{"formula": "BaCaSnBi", "sg": "Pmmm, No. 47", "xc": "BEEF-vdW", "remark": "doubtful: the cell and its end members may not have kept one structure", "enthalpy of mixing ΔH_mix from the P4/mmm end members Ca2SnBi and Ba2SnBi [meV/atom]": 45.25}